DFT results

| Crystal | Symmetry | Case | expt. | Functional | Remark | Result |
|---|---|---|---|---|---|---|
| CrB-type TaB | - | (001) slab, 4.7 Å thick film | - | PET-MAD-S 1.6 (machine-learned potential) | - | surface energy per unit area 3.8 J/m2 |
| delafossite CuInO2 | R-3m | (10-10) slab, 3.8 Å thick film | - | PBE+U | - | surface energy per unit area 1.1 J/m2 |
| ordered Zr0.5Ti0.5Si2 | F222 | neutral antisite titanium on the zirconium sublattice, 36-atom simulation cell | - | DFT (PBE) | - | electronic density of states near the Fermi level (within about 0.4 eV) 0.357 states/eV per atom |
| Cu1 Li1 S1 | P6_3/mmc | (11-20) slab, 3.9 Å thick film | - | r²SCAN+D3(BJ) | - | VBM depth below vacuum 4.2 eV |
| Be12Ti | C2/m | neutral Be vacancy (12-fold site), 26-atom cell | - | DFT (PBEsol) | - | electronic density of states near the Fermi level (within about 0.4 eV) 0.226 states/eV per atom |
| ordered TaAs0.5P0.5 | Imm2 | (010) slab, 8.5 Å thick film | - | DFT (PBE) | doubtful: it includes the strain energy of another functional's geometry | surface energy per unit area 2.5 J/m2 |
| ordered Si0.5Ge0.5 | Cm | neutral silicon self-interstitial, 36-atom simulation cell | - | DFT (PBE) | - | maximum change in position of a host atom 0.161 Å |
| N1 Zr1 | P6_3/mmc | (10-10) slab, 8.2 Å thick film | - | DFT (PBE) | - | electronic density of states near the Fermi level (within about 0.2 eV) 0.380 states/eV per atom |
| Hg3 Li1 | P6_3/mmc | (0001) slab, 12.0 Å thick film | - | r2SCAN meta-GGA | doubtful: it includes the strain energy of another functional's geometry | surface energy per unit area 0.5 J/m2 |
| In3P2Sb | I-4m2 | - | - | DFT (PBEsol) | - | volume per atom 28 A^3/atom |
| Ga3Al3N5P | P3m1 | Pb substituting for Al (site 2 of 3), 1 in 9 | - | DFT (PBEsol) | - | substitution energy 4.8 eV |
| Al8 Co3 Cu3 Ni1 Pt1 | Pmm2 | - | - | SCAN | doubtful: it includes the strain energy of another functional's geometry | mixing enthalpy with respect to Pmm2 Co3Pt2Cu3Al8 and Pmm2 Co3Ni2Cu3Al8 -2.805 meV atom⁻¹ |
| Ge1 Hg2 O4 | Fddd | freestanding sheet, 2 ML | - | DFT-LDA | - | VBM depth below vacuum 7.1 eV |
| N2 Sc1 Y1 | P4/mmm | - | - | PET-OMAD-S (machine-learned potential) | - | ΔE_f -1.9 eV/atom |
| Sn2Si4C5Ge | Pm | Bi substituting for Sn (4-fold site), 1 in 4 | - | DFT (PBEsol) | - | electronic density of states near the Fermi level (within about 0.4 eV) 0.139 states/eV per atom |
| Ba2 In1 Te5 Y1 | P2_1 | neutral barium-site vacancy (site 2 of 2), 36-atom simulation cell | - | DFT (PBE) | doubtful: the moment doesn't fit the electron count, so bands are partly filled on this k-mesh | total magnetic moment per cell 0.809 Bohr magnetons; largest atomic spin magnetic moment 0.195 Bohr magnetons |
| SiGe5C2 | P-42m | - | - | DFT (PBE) | - | unit-cell edge length a 5.126 Å; c 5.248 Å |
| monoclinic NaOH | - | (010) slab, 15.2 Å thick film | - | r2SCAN meta-GGA | - | VBM depth below vacuum 4.2 eV |
| rutile GeO2 | - | (100) slab, 13.3 Å thick film | bulk GeO2 (rutile, P42/mnm): band gap 4.68 eV | HSE06@PBE | - | theoretical VBM–CBM gap 3.7 eV |
| SrCu2Ga | R-3m | (11-20) surface, 8.5 Å film | - | revPBE+D3(BJ) | doubtful: it includes the strain energy of another functional's geometry | surface energy per unit area 1.4 J/m2 |
| In1 N4 Sc2 Y1 | R-3m | neutral indium-site vacancy, 32-site supercell, all Δμ = 0 relative to the elemental phases | - | DFT (PBEsol) | doubtful | ΔE_f 5.1 eV |
| Bi1 Br1 Cd1 O2 | P2_1/m | (010) slab, 6.3 Å thick film | - | DFT (PBE) | doubtful: it includes the strain energy of another functional's geometry | surface energy per unit area 0.5 J/m2 |
| As2 Hf3 S3 | P-62m | - | - | PET-OMat-S (machine-learned potential) | - | minimum optical phonon frequency ω_min at the Γ point (imaginary modes negative) 78.32 cm^-1 |
| Al1 Ga2 In3 S3 Se3 | Cm | freestanding sheet, 2 ML | - | PBE+D3(BJ) | - | theoretical VBM–CBM gap 1.2 eV |
| HgAl2S4 | I41/amd | Tl substituting for Hg, 1 in 4 | - | PBE+D3 | doubtful | total magnetic moment per cell 0.079 Bohr magnetons; largest atomic spin magnetic moment 0.013 Bohr magnetons |
| cubic SrF2 | - | (311) slab, 5.3 Å thick film | - | DFT (PBEsol) | - | theoretical lowest direct band-gap energy E_dir 5.279 eV |
| O2 Rh1 S2 W1 | Cmmm | (010) slab, 4.0 Å thick film | - | DFT (PBEsol) | - | ⟨d_NN⟩ 2.119 Å; distance between the top and bottom atomic planes of the slab 3.339 Å; closest atom–atom distance 1.996 Å |
| HfSnGe4Si2O16 | C2/m | - | - | DFT (PBE) | - | hole eff. mass (directional harmonic avg.) 1.573 m₀ |
| VIr3 | Pm-3m | (111) surface, 8.8 Å film | - | DFT (PBEsol) | - | electronic density of states near the Fermi level (within about 0.2 eV) 0.962 states/eV per atom |
| ordered LiZnAs0.75P0.25 | P-43m | cadmium-on-zinc substitution, 1 of 8 replaced | - | PET-MAD-S 1.6 (machine-learned potential) | - | substitution energy 0.3 eV |
| Ir1 Mn3 | P6_3/mmc | (0001) slab, 8.0 Å thick film | - | DFT (PBEsol) | doubtful | work function 5.1 eV |
| ordered Hf0.5Zr0.5O2 | P-4m2 | neutral hafnium-site vacancy, 24-site supercell, all Δμ = 0 relative to the elemental phases | - | r²SCAN+rVV10 | doubtful: it includes the strain energy of another functional's geometry | ΔE_f 17.4 eV |